First-principles data

O at an interstitial site in amorphous In-Ga-Zn oxide (In:Ga:Zn = 1:1:2 at. ratio), at a site where it rests at charge 0 as a peroxide ion, with O bonded to Ga at 1.90 Å, In at 2.47 Å, and O bonded to Ga at 1.89 Å, Zn at 2.03 Å, Fermi level at the conduction band minimum, against ½O2 by r²SCAN (remark: a learned potential made the glass; not checked against measurements, and a related check on crystals missed; one site in one model) -> formation energy (charge 0) 0.78 eV
the aqueous cleavage of the Si-Si bond of SiH(OSiH3)(SiH3)-SiH3 (a cluster model of silicon's native oxide) by water, 3 further explicit waters, in pure water, associative path by ωB97M-V/SMD//B3LYP-D4 (remark: this method missed its lab check) -> Gibbs energy of the reactant complex relative to the separated reactants (25 °C) 24.7 kJ/mol, Gibbs energy of the first transition state relative to the separated reactants (Si-O forms, 25 °C) 86.9 kJ/mol, Gibbs energy of the first intermediate relative to the separated reactants (adduct, 25 °C) 82.2 kJ/mol, Gibbs energy of the second intermediate relative to the separated reactants (adduct, 25 °C) 90.7 kJ/mol, Gibbs energy of the third transition state relative to the separated reactants (Si-Si breaks and 2 H transfers, 25 °C) 106.2 kJ/mol, Gibbs energy of the product complex relative to the separated reactants (25 °C) -80.7 kJ/mol
a-In–Ga–Zn–O with cation ratio In:Ga:Zn = 4:2:3, O atom (bonded to 2 In and 1 Ga; to 3 In and 1 Ga without the defect; 3.26 Å from the defect) at interstitial H (charge -1; as a hydroxyl; nearest metals In at 2.6 Å, In at 2.7 Å, In at 3.0 Å, Zn at 3.0 Å and In at 3.2 Å) by HSE06 on r²SCAN geometries (remark: such values missed their lab check; a learned potential made the glass; metals trap two of the electrons, and in HSE06 such forms are almost never as stable as charge +1) -> quadrupole coupling C_Q of ¹⁷O 5.23 MHz
bixbyite indium oxide in Ia-3, indium vacancies, In site with C2 symmetry, charge state -3, free-carrier scattering neglected, defect concentration 1 × 10²⁰ cm⁻³ by r²SCAN + T-matrix and Boltzmann transport (remark: this method missed its lab check on dopants that give free carriers; the defect's scattering is probably a little low; the change in the bonds probably reaches beyond the atoms calculated; a lower structure may have been missed; this charge state may not be the stable one) -> mean phonon-defect scattering rate (0.5 THz) 0.15 ns⁻¹, mean phonon-defect scattering rate (1 THz) 2.3 ns⁻¹, mean phonon-defect scattering rate (1.5 THz) 12 ns⁻¹, mean phonon-defect scattering rate (2 THz) 37 ns⁻¹, mean phonon-defect scattering rate (3 THz) 94 ns⁻¹, mean phonon-defect scattering rate (4 THz) 110 ns⁻¹
gas-phase protolysis Ni(CH2CHCH2)Cp + HCl → NiCpCl + CH3CHCH2 by ωB97M-V//ωB97X-D3(BJ) (remark: this method missed its lab check on transition metals' reaction enthalpies) -> reaction enthalpy at 298 K -75.2 kJ/mol, Gibbs energy of reaction at 100 °C and 1 bar -92.7 kJ/mol, Gibbs energy of reaction at 200 °C and 1 bar -96.9 kJ/mol, Gibbs energy of reaction at 300 °C and 1 bar -100.8 kJ/mol, Gibbs energy of reaction at 400 °C and 1 bar -104.5 kJ/mol
*SiClI → *SiCl + *I on the Ni/Si-terminated NiSi(111) facet by rev-vdW-DF2 (remark: not checked against measurements; the surface itself rearranges; a bond is so stretched that an adsorbate may be little more than its pieces) -> reaction energy (each species adsorbed separately) -0.78 eV
Heusler Rh2CuSn in Fm-3m by r²SCAN + Boltzmann transport with electron-phonon scattering (remark: this method missed its lab check) -> phonon-limited resistivity at 295 K 4.64 μΩ cm, electron mean free path at 295 K, as ρλ over the phonon-limited resistivity 29.0 nm
clean TiN(100) surface, MoCl5 adsorbed on a full inhibitor layer of butanethiol (bound by BuSH → C4H9S* + ½ H2; 5.6 per nm²), less one molecule per cell,, 1.78 nm² of surface per supercell by optB88-vdW//r²SCAN+rVV10 (remark: not checked against measurements; the adsorbed precursor is ionized, so this holds only at about one per cell; the reference layer relaxed to a lower form) -> molecular adsorption energy (negative if bound) -1.15 eV
amorphous InGaZnO4 (cooled at 270 K/ps), In atom (bonded to 6 O; 3.90 Å from the defect) at interstitial H (charge +1; as a hydroxyl; nearest metals Ga at 2.3 Å, Ga at 2.5 Å, In at 3.2 Å, Ga at 3.4 Å and In at 3.5 Å) by LAK on r²SCAN geometries (remark: such values missed their lab check, which had only other elements; a learned potential made the glass; includes a lasting rearrangement of the glass) -> quadrupole coupling C_Q of ¹¹⁵In 133 MHz
atomically adsorbed iodine on the Si termination of tetragonal MoSi2(112) after preadsorption of 16.9 Si atoms per nm², slab area 1.24 × 10⁻¹⁴ cm² per cell by rev-vdW-DF2 (remark: the surface itself rearranges; the layer rearranges into a lower form than its reference; the layer has a lower arrangement that the search missed) -> net Bader charge on the adsorbate -0.45 e, work function change on adsorption -0.05 eV, highest harmonic wavenumber of the adsorbate 129 cm-1
Zn(C2H5)2* → Zn(C2H5)* + C2H5* on Ir(111) by RPBE//rev-vdW-DF2 (remark: this method puts whole depositions too far uphill) -> reaction energy (each species adsorbed separately) -1.34 eV
hydroxylated α-quartz SiO2(0001) (9.7 geminal silanols/nm²), ordered monolayer of the aminosilane C22H49NSi (O-H* + R-SiMe2(NMe2) → O-SiMe2R* + HNMe2, R = octadecyl), 2-molecule cell, 3.25 molecules/nm² by BEEF-vdW on rev-vdW-DF2 geometries (remark: not checked against measurements) -> reaction energy per molecule (from the uncoated surface and the gas, negative if favourable) -0.87 eV
gaseous TiMe⁻, triplet, anion of: methyltitanium by B2GP-PLYP-D3(BJ)//ωB97X-D3(BJ) (remark: the singlet is spin-contaminated, so the true gap is probably about twice this) -> electronic energy of the singlet relative to the triplet 0.50 eV
the gas-phase dissociation SnMe3(OPh)⁻ → SnMe2(OPh)⁻ + CH3 by ωB97M-V//ωB97X-D3(BJ) (remark: not checked against measurements) -> dissociation energy at 0 K 0.70 eV
Cl-covered Si(001)-2×1, reaction SiH4(g) + Cl* → SiH3* + HCl(g) (exchange with a surface group; the two bonds swap partners) at a surface Ge atom next to Ge, 2.36 nm² cell by RPBE//r²SCAN+rVV10 (remark: not checked against measurements; other bonds change too) -> reaction energy (from the separated reactants to the separated products) 0.32 eV, reaction energy (from the separated reactants to the adsorbed products, before desorption) 1.21 eV
Pt(PF3)2⁻ + PF3 channel of dissociative attachment to Pt(PF3)3 in the gas phase by r²SCAN-D4//ωB97X-D3(BJ) (remark: not checked against measurements) -> thermochemical threshold energy at 0 K 0.25 eV
acetylacetone (enol) adsorbed on bare monoclinic HfO2(-111), coverage 0.76 per nm², reacted: split into C5H7O2 (on Hf) and H (on O), 1 O-H bond opened by RPBE-D3//r²SCAN+rVV10 (remark: other products may be lower) -> reactive adsorption energy from the gas (negative if exothermic) -2.21 eV
amorphous In-Ga-Zn oxide (In:Ga:Zn = 3:1:1), nearest metal to an H on metal at an O vacancy holding two H (charge 0) by r²SCAN ΔSCF (remark: not checked against measurements; a learned potential made the glass) -> core-level Zn 2p binding-energy shift (relative to its element's mean in the defect-free film, mean over 4 sites where that is Zn) 0.14 eV, core-level Zn 2p binding-energy shift (relative to its element's mean in the defect-free film, lowest of 4 sites where that is Zn) -0.21 eV, core-level Zn 2p binding-energy shift (relative to its element's mean in the defect-free film, highest of 4 sites where that is Zn) 0.50 eV, scatter (1σ) of the core-level Zn 2p binding-energy shift (over 4 sites where that is Zn) 0.31 eV
amorphous Ga-Zn oxide (Ga:Zn = 1:1), O atom (bonded to 1 Ga and 2 Zn; 3.47 Å from the defect) at an O vacancy holding two H (charge +2; as one H on metal and a hydroxyl; the missing O was bonded to 2 Ga and 1 Zn; nearest metals Ga at 1.7 Å, Ga at 2.1 Å, Zn at 2.2 Å, Zn at 3.3 Å and Zn at 3.5 Å) by r²SCAN (remark: such values missed their lab check; a learned potential made the glass) -> quadrupole coupling C_Q of ¹⁷O 5.55 MHz, field-gradient asymmetry η 0.29
bare W(110), S atom (bonded to 2 C, and to W of the surface) of intact adsorbed thiophene, coverage 0.88 per nm² by r²SCAN ΔSCF on r²SCAN+rVV10 geometries (remark: not checked against measurements; at best metastable, as a reacted form is lower) -> core-level S 2p3/2 binding-energy shift (relative to S bonded to 2 C in gaseous thiophene, after adding the adsorbate-free surface's work function) -1.64 eV, initial-state part of the S 2p3/2 shift (relative to S bonded to 2 C in gaseous thiophene, after adding the adsorbate-free surface's work function) 1.53 eV, final-state (screening) part of the S 2p3/2 shift (relative to S bonded to 2 C in gaseous thiophene, after adding the adsorbate-free surface's work function) -3.17 eV
alpha-germanium telluride in R3m, nickel incorporated on the germanium sublattice (NiGe), using elemental reference phases for the atomic chemical potentials by r²SCAN+rVV10 with HSE06 band edges (remark: not checked against measurements) -> formation energy with Fermi level in mid gap 0.20 eV, most stable charge with Fermi level in mid gap -2 e
Ti (titanium) in P63/mmc, Ag dissolved by r²SCAN (remark: this method missed its lab check on differences between solutes) -> equilibrium activation energy of diffusion by vacancies, from its most stable site 2.95 eV
a free-standing (100) film of 5 cation layers cut from polar orthorhombic (Pca21) Hf0.5Zr0.5O2, polar axis c, Hf and Zr in alternate planes, bare by r²SCAN+rVV10 (remark: not checked against measurements) -> effective coordination number in cation layer 1 (counted from the polarization's positive face) 4.8, effective coordination number in cation layer 2 (counted from the polarization's positive face) 6.0, effective coordination number in cation layer 3 (counted from the polarization's positive face) 6.3, effective coordination number in cation layer 4 (counted from the polarization's positive face) 6.0, effective coordination number in cation layer 5 (counted from the polarization's positive face) 4.8
0.5 ML O(3-fold hollow)/Mo(110)-(2×1), Ru atom (bonded to 7 C) of intact adsorbed tricarbonyl(1,3-cyclohexadiene)ruthenium, areal coverage of 0.89 per square nanometer by PBEsol ΔSCF on r²SCAN+rVV10 geometries (remark: not checked against measurements; at best metastable, as a reacted form is lower; less sure for a transition metal in a compound) -> core-level Ru 3d5/2 binding-energy shift (relative to Ru bonded to 7 C in gaseous Ru(chd)(CO)3, after adding the adsorbate-free surface's work function) -1.48 eV
InP(001)-2×2:H, reaction Zn(CH3)2(g) + H* → ZnCH3* + CH4(g) (exchange with a surface group; the molecule's C atom bonds to the surface group's H atom, and the rest of the molecule stays on the surface) at a surface P atom, one H atom per surface dimer, 1.39 nm² supercell by r²SCAN+rVV10 -> zero-point correction to the activation barrier (from the adsorbed state) -0.07 eV, zero-point correction to the transition-state energy (relative to the separated reactants) -0.05 eV, zero-point correction to the adsorption energy before reaction 0.02 eV, zero-point correction to the reaction energy (from the separated reactants to the separated products) 0.07 eV
CCHOH/Ru(0001) adsorption system by optB88-vdW//rev-vdW-DF2 (remark: the same calculation in rev-vdW-DF2 missed its lab check) -> formation energy (against CH4(g), H2O(g) and H2(g)) 1.89 eV
bare copper(111), reaction Hf(NEtMe)4 → C12H31HfN4* + H* (by C-H scission; Hf(NEtMe)4 = tetrakis(ethylmethylamido)hafnium), 1.48 nm² of surface per supercell by optB88-vdW//r²SCAN+rVV10 (remark: r2SCAN+rVV10 missed its lab check on barriers) -> activation barrier (from the adsorbed state) 0.61 eV, transition-state energy (relative to the separated reactants) -0.93 eV
aqueous C8H4O4²⁻, singlet; ligand, in any protonation state: phthalate by B3LYP-D4/C-PCM with no outer waters -> highest harmonic wavenumber 3199 cm-1
W(110)–monoclinic HfO2(010)–W(110) junction with O added at an areal density of 5.6 nm⁻², W atom (bonded to 1 Cl at 2.58 Å and 10 W at 2.59 to 3.21 Å; bonded to the added Cl; in the electrode's outer plane) at Cl on O's site (2.1 Å into the monoclinic HfO2(010) from the electrode's outer plane) in a stack by LAK ΔSCF on r²SCAN geometries (remark: atoms' shifts narrowly missed their lab check; one small model of the interface; includes a wider rearrangement of the stack; atoms move off their sites) -> core-level W 4f7/2 binding energy (from the Fermi level, calibrated to one measured line) 30.77 eV, core-level W 4f binding-energy shift (relative to the mean line inside the electrode without the defect) -0.39 eV
gas-phase dissociation ZnCp⁺ → Zn⁺ + Cp by ωB97M-V//ωB97X-D3(BJ) (remark: not checked against measurements) -> dissociation energy at 0 K 2.61 eV
vapor-phase conversion of TiBr4 and AlH3 into TiHBr3 and AlH2Br by exchange of ligands by ωB97M-V//ωB97X-D3(BJ) (remark: not checked against measurements) -> reaction enthalpy at 298 K 0.0 kJ/mol, Gibbs energy of reaction at 100 °C and 1 bar -13.4 kJ/mol, Gibbs energy of reaction at 200 °C and 1 bar -17.5 kJ/mol, Gibbs energy of reaction at 300 °C and 1 bar -21.7 kJ/mol, Gibbs energy of reaction at 400 °C and 1 bar -26.0 kJ/mol
the reactant complex of the gas-phase protolysis MoOCl4 + N2H4 → MoO(NH2NH)Cl3 + HCl, singlet by r²SCAN-D4//ωB97X-D3(BJ) (remark: not checked against measurements) -> enthalpy at 298 K relative to the separated reactants -90.0 kJ/mol